DFT results

We ran r2SCAN on BeCd₃S₄ (No. 215) (biaxially strained by +0.5% in the (001) plane) and found that its E(ε) − E(0) is 0.244 meV atom⁻¹ and its ⟨σ_∥⟩ (tension positive) is 0.350 GPa.